Ta2N (P-3m1), unsupported (0001) film with a thickness of 2.94 nm, made, 18 atomic layers, both faces Ta-terminated and cut 1.26 Å above the next N layer, 300 K, current along [1-100]
functional: PBEsol + non-self-consistent spin-orbit coupling on rescaled r²SCAN geometries
remark: not checked against measurements
ballistic conductance per width (Fermi level shifted by -0.2 eV): 22.1 G₀/nm
ballistic conductance per width (Fermi level shifted by -0.1 eV): 19.8 G₀/nm
ballistic conductance per width (Fermi level shifted by +0.1 eV): 20.4 G₀/nm
ballistic conductance per width (Fermi level shifted by +0.2 eV): 20.9 G₀/nm

Al3Pd2 (P-3m1), unsupported (0001) film with a thickness of 2.06 nm, made, 20 atomic layers, both faces Al-terminated and cut 1.02 Å above the next Pd layer, 300 K, current along [11-20]
functional: r²SCAN
remark: not checked against measurements
ballistic conductance per width: 13.6 G₀/nm
ballistic conductance per cross-sectional area: 0.511 ×10¹⁵ S/m²
ratio to the bulk's ballistic conductance per area: 0.949
ratio to the bulk's conductivity (at the same constant relaxation time): 0.971

CoSi2 (Fm-3m), unsupported (110) film with a thickness of 1.13 nm, made, 6 atomic layers, with 5 H atoms/nm² adsorbed in an ordered layer on the top face, 300 K, current along [001]
functional: PBEsol on rescaled r²SCAN geometries
remark: not checked against measurements
ballistic conductance per width (Fermi level shifted by -0.2 eV): 5.47 G₀/nm
ballistic conductance per width (Fermi level shifted by -0.1 eV): 5.27 G₀/nm
ballistic conductance per width (Fermi level shifted by +0.1 eV): 6.40 G₀/nm
ballistic conductance per width (Fermi level shifted by +0.2 eV): 6.51 G₀/nm

ScAl3 (Pm-3m), unsupported (111) film with a thickness of 0.71 nm, made, 3 atomic layers, 300 K, current along [1-21]
functional: r²SCAN
remark: not checked against measurements; very sensitive to the Fermi level
ballistic conductance per width: 2.48 G₀/nm
ballistic conductance per cross-sectional area: 0.272 ×10¹⁵ S/m²
ratio to the bulk's ballistic conductance per area: 0.483
ratio to the bulk's conductivity (at the same constant relaxation time): 0.176

AlRu (Pm-3m), unsupported (110) film with a thickness of 4.01 nm, made, 19 atomic layers, 300 K, current along [1-10]
functional: RPBE on rescaled r²SCAN geometries
remark: not checked against measurements; a slightly lower magnetic state may exist
ballistic conductance per width (Fermi level shifted by -0.2 eV): 53.8 G₀/nm
ballistic conductance per width (Fermi level shifted by -0.1 eV): 51.5 G₀/nm
ballistic conductance per width (Fermi level shifted by +0.1 eV): 44.9 G₀/nm
ballistic conductance per width (Fermi level shifted by +0.2 eV): 37.6 G₀/nm

Ti (P63/mmc), free-standing 1.78 nm thick (10-10) film, 14 atomic layers, both faces Ti-terminated and cut 0.85 Å above the next layer, 300 K, current along [0001]
functional: PBEsol on rescaled r²SCAN geometries
remark: not checked against measurements; functionals differ widely on its moments
ballistic conductance per width (Fermi level shifted by -0.2 eV): 10.4 G₀/nm
ballistic conductance per width (Fermi level shifted by -0.1 eV): 10.9 G₀/nm
ballistic conductance per width (Fermi level shifted by +0.1 eV): 14.8 G₀/nm
ballistic conductance per width (Fermi level shifted by +0.2 eV): 18.0 G₀/nm

NbP (I41md), unsupported (112) film with a thickness of 1.75 nm, made, 16 atomic layers, unlike faces with the top one Nb-terminated, 300 K, current along [11-1]
functional: PBEsol + non-self-consistent spin-orbit coupling on rescaled r²SCAN geometries
remark: not checked against measurements; functionals differ widely on its moments
ballistic conductance per width (Fermi level shifted by -0.2 eV): 3.24 G₀/nm
ballistic conductance per width (Fermi level shifted by -0.1 eV): 2.84 G₀/nm
ballistic conductance per width (Fermi level shifted by +0.1 eV): 3.24 G₀/nm
ballistic conductance per width (Fermi level shifted by +0.2 eV): 4.65 G₀/nm

NbSi2 (P6222), unsupported (0001) film with a thickness of 2.2 nm, made, 10 atomic layers, 300 K, current along [11-20]
functional: r²SCAN
remark: not checked against measurements
ballistic conductance per width (Fermi level shifted by -0.2 eV): 10.5 G₀/nm
ballistic conductance per width (Fermi level shifted by -0.1 eV): 10.9 G₀/nm
ballistic conductance per width (Fermi level shifted by +0.1 eV): 9.90 G₀/nm
ballistic conductance per width (Fermi level shifted by +0.2 eV): 9.43 G₀/nm

WSi2 (I4/mmm), unsupported (110) film with a thickness of 1.14 nm, made, 5 atomic layers, with 5.6 O atoms/nm² adsorbed in an ordered layer on the top face, 300 K, current along [1-1-1]
functional: RPBE on rescaled r²SCAN geometries
remark: not checked against measurements
ballistic conductance per width: 5.65 G₀/nm
ballistic conductance per cross-sectional area: 0.382 ×10¹⁵ S/m²
ratio to the bulk's ballistic conductance per area: 2.40
ratio to the bulk's conductivity (at the same constant relaxation time): 0.970
ratio to the clean film's ballistic conductance (along the same crystal direction): 0.899

Nb3Al (Pm-3n), free-standing 1.5 nm thick (100) film, 11 atomic layers, both faces Al/Nb-terminated, 300 K, current along the more conductive in-plane <100> axis
functional: RPBE on rescaled r²SCAN geometries
remark: not checked against measurements; functionals differ widely on its moments
ballistic conductance per width (Fermi level shifted by -0.2 eV): 8.00 G₀/nm
ballistic conductance per width (Fermi level shifted by -0.1 eV): 7.51 G₀/nm
ballistic conductance per width (Fermi level shifted by +0.1 eV): 6.46 G₀/nm
ballistic conductance per width (Fermi level shifted by +0.2 eV): 6.37 G₀/nm

PtAl2 (Fm-3m), free-standing 0.63 nm thick (110) film, 3 atomic layers, 300 K, current along [1-10]
functional: RPBE on rescaled r²SCAN geometries
remark: not checked against measurements
ballistic conductance per width (Fermi level shifted by -0.2 eV): 5.70 G₀/nm
ballistic conductance per width (Fermi level shifted by -0.1 eV): 6.53 G₀/nm
ballistic conductance per width (Fermi level shifted by +0.1 eV): 5.11 G₀/nm
ballistic conductance per width (Fermi level shifted by +0.2 eV): 4.79 G₀/nm

TiSi2 (Fddd), free-standing 0.62 nm thick (010) film, with a the shortest axis and c the longest, 9 atomic layers, both faces Si-terminated and cut 0.72 Å above the next Ti layer, with 4.9 O atoms/nm² adsorbed in an ordered layer on the top face, 300 K, current along [100]
functional: PBEsol on rescaled r²SCAN geometries
remark: not checked against measurements; very sensitive to the Fermi level
ballistic conductance per width: 1.63 G₀/nm
ballistic conductance per cross-sectional area: 0.205 ×10¹⁵ S/m²
ratio to the bulk's ballistic conductance per area: 0.305
ratio to the bulk's conductivity (at the same constant relaxation time): 0.116
ratio to the clean film's ballistic conductance (along the same crystal direction): 0.407

ScAl (Pm-3m), free-standing 0.51 nm thick (100) film, 3 atomic layers, both faces Al-terminated, 300 K, current along [010]
functional: RPBE on rescaled r²SCAN geometries
remark: not checked against measurements
ballistic conductance per width: 4.55 G₀/nm
ballistic conductance per cross-sectional area: 0.688 ×10¹⁵ S/m²
ratio to the bulk's ballistic conductance per area: 1.81
ratio to the bulk's conductivity (at the same constant relaxation time): 2.37

TaN (P-6m2), free-standing 1.3 nm thick (0001) film, 9 atomic layers, both faces Ta-terminated, with 6.7 N atoms/nm² adsorbed in an ordered layer on the top face, 300 K, current along [11-20]
functional: RPBE on rescaled r²SCAN geometries
remark: not checked against measurements; a slightly lower magnetic state may exist
ballistic conductance per width (Fermi level shifted by -0.2 eV): 8.75 G₀/nm
ballistic conductance per width (Fermi level shifted by -0.1 eV): 8.56 G₀/nm
ballistic conductance per width (Fermi level shifted by +0.1 eV): 6.80 G₀/nm
ballistic conductance per width (Fermi level shifted by +0.2 eV): 6.29 G₀/nm

TiSi (Pnma), free-standing 1.75 nm thick (001) film, 28 atomic layers, both faces Si/Ti-terminated and cut 1.13 Å above the next Si/Ti layer, 300 K, current along [010]
functional: r²SCAN
remark: not checked against measurements
ballistic conductance per width (Fermi level shifted by -0.2 eV): 7.85 G₀/nm
ballistic conductance per width (Fermi level shifted by -0.1 eV): 7.29 G₀/nm
ballistic conductance per width (Fermi level shifted by +0.1 eV): 6.09 G₀/nm
ballistic conductance per width (Fermi level shifted by +0.2 eV): 6.41 G₀/nm

Ag (Fm-3m), unsupported (111) film with a thickness of 0.71 nm, made, 3 atomic layers, with 6.9 Cl atoms/nm² adsorbed in an ordered layer on the top face, 300 K, current along [1-21]
functional: PBEsol on rescaled r²SCAN geometries
remark: not checked against measurements; the adsorbed atoms are so close that they probably repel and overlap
ballistic conductance per width (Fermi level shifted by -0.2 eV): 7.88 G₀/nm
ballistic conductance per width (Fermi level shifted by -0.1 eV): 8.13 G₀/nm
ballistic conductance per width (Fermi level shifted by +0.1 eV): 6.59 G₀/nm
ballistic conductance per width (Fermi level shifted by +0.2 eV): 6.62 G₀/nm